## Cr3GeP (space group Cmcm)
PBEsol results
density: 6.545 g/cm³
mean distance to the nearest neighbour: 2.317 Å
lattice constant a: 2.937 Å
lattice constant b: 12.51 Å
lattice constant c: 7.171 Å
mean distance from the Ge site to its 6 nearest neighbours: 2.561 Å